First-principles data

Calculations on Al1 Se3 Te1 Tl1 Zn1 (P1) (-1% (001) biaxial strain) with evGW@r²SCAN yield a calculated smallest direct gap of 1.574 eV.